{"formula": "MnFe2", "sg": "I4/mmm", "xc": "r2SCAN meta-GGA", "formation energy per atom [eV per atom]": 0.10}
{"formula": "LiBe2AlTe4", "sg": "I-4", "xc": "r2SCAN+rVV10", "formation energy per atom [eV per atom]": -0.61}
{"formula": "ScHfI6", "sg": "P-31m", "xc": "r2SCAN+rVV10", "density ρ [g/cc]": 5.33, "energy relative to competing phases [meV atom⁻¹]": 4, "cohesive energy [eV per atom]": 3.65, "N(EF) [per eV per atom]": 0.15}
{"formula": "NaH", "sg": "P63/mmc", "case": "temperature: 600, bands: hse06, doping: 20", "xc": "r2SCAN's bands fitted to HSE06's (with spin-orbit coupling)", "Eg used (HSE06+SOC, < 0 for band overlap) [eV]": 4.25}
{"formula": "ordered Sr0.5Ca0.5Tl3", "sg": "P4/mmm", "xc": "a learned potential, at 300 K with vibrations, on a structure that the potential relaxed and DFT didn't", "volume at room temperature from a machine-learned potential including vibrational effects [Å3/atom]": 28.46}
{"formula": "AlO(OH)", "sg": "Pmn21", "xc": "r2SCAN meta-GGA", "net magnetic moment μ [μB/atom]": 0.00}
{"formula": "Rb3TaO4", "sg": "Cmc21", "xc": "HSE06 hybrid DFT", "calculated minimum vertical gap between the valence and conduction bands [eV]": 4.97}
{"formula": "rock salt MgSe", "sg": "Fm-3m", "xc": "r2SCAN meta-GGA", "formation energy per atom [eV per atom]": -1.46, "experimental value": "formation enthalpy = -272 kJ/mol (NaCl type (B1), 298 K)"}
{"formula": "CaMoTeO6", "sg": "P-421m", "xc": "r2SCAN+rVV10", "volume per atom [Å3/atom]": 14.1}
{"formula": "MgCuGa", "sg": "Pnma", "xc": "r2SCAN+rVV10", "energy width of the hyperbolic regime [eV]": 0.00, "C*": 2, "CIELAB lightness": 85, "a* (CIE 1976 L*a*b*)": 2, "CIE b*": 0.00, "smallest principal value of ħω_p [eV]": 5.24}
{"formula": "RbCO2Cl", "sg": "C2/m", "xc": "DD-RSH-CAM with spin-orbit coupling", "calculated minimum direct energy gap less the fundamental gap with the dielectric-dependent range-separated hybrid DD-RSH-CAM [eV]": 0.00}
{"formula": "Rb2Cr2O7", "sg": "C2/c", "xc": "r2SCAN+rVV10", "density ρ [g/cc]": 3.44, "energy relative to competing phases [meV atom⁻¹]": -28, "cohesive energy [eV per atom]": 4.71, "experimental value": "Rb2Cr2O7 (triclinic, P-1): density = 3.125 g/cm³"}
{"formula": "BaPdAs", "sg": "P63/mmc", "xc": "DFT (PBEsol)", "lowest principal resistivity ρ_min at room temperature (phonon scattering only) [uOhm cm]": 28.01, "maximum-to-minimum directional resistivity ratio": 14.37, "Ziman resistivity ρe-ph at T = 77 K [uOhm cm]": 8.33, "temperature coefficient of the phonon-limited resistivity at room temperature [% per K]": 0.35, "Drude transport lifetime τtr at room temperature [fs]": 6.5, "plasma frequency (PBEsol) [eV]": 4.32}
{"formula": "K2LuScS4", "sg": "P2/c", "xc": "a calculation of effective masses (r2SCAN on HSE06's structure, without spin-orbit coupling)", "average hole effective mass [m_0]": 0.79, "electron DOS mass [m_0]": 1.44, "lightest principal electron mass [m_0]": 0.58, "m*e along the heaviest axis [m_0]": 1.05, "interband spacing to the next-higher band at the electron band edge [eV]": 0.72, "valence-band DOS effective mass [m_0]": 1.59}
{"formula": "Ta3S", "sg": "P4/nmm", "xc": "r2SCAN meta-GGA", "formation energy per atom [eV per atom]": -0.52}
{"formula": "AcIrH3", "sg": "Pm-3m", "xc": "r2SCAN meta-GGA", "net magnetic moment μ [μB/atom]": 0.00}
{"formula": "Li4CaSeS2", "sg": "R-3m", "case": "temperature: 300, bands: hse06, carriers: holes, doping: 19", "xc": "perturbation theory (r2SCAN)", "ion-clamped dielectric constant passed to AMSET": 4.1}
{"formula": "RbNaHfO3", "sg": "Cmcm", "xc": "HSE06, on the structure from r2SCAN", "HSE06 electronic dielectric constant": 2.83}
{"formula": "CdI2-type MnI2", "xc": "r2SCAN+rVV10", "net magnetic moment μ [μB/atom]": 0.00}
{"formula": "ordered CsSb0.5P0.5", "sg": "P212121", "xc": "r2SCAN+rVV10", "formation energy per atom [eV per atom]": -0.57}
{"formula": "RbCaTaO4", "sg": "R-3", "xc": "r2SCAN meta-GGA", "electronic part of the relative permittivity (εel)": 2.61, "minimum optical phonon frequency at q = 0 [cm⁻¹]": 54, "highest zone-centre phonon wavenumber with the longitudinal-optical (LO) correction [cm⁻¹]": 871}
{"formula": "Ho3Mg2Si2P2", "sg": "R-3m", "xc": "r2SCAN meta-GGA", "remark": "4f moments left out", "net magnetic moment μ [μB/atom]": 0.00}
{"formula": "LiZnAl", "sg": "Imma", "xc": "r2SCAN meta-GGA", "energy width of the hyperbolic regime [eV]": 0.00, "C*": 2, "CIELAB lightness": 90, "a* (CIE 1976 L*a*b*)": -2, "CIE b*": 0.00, "smallest principal value of ħω_p [eV]": 5.18}
{"formula": "In3AsSe2S", "sg": "Amm2", "xc": "HSE06+D3", "calculated Eg [eV]": 1.60}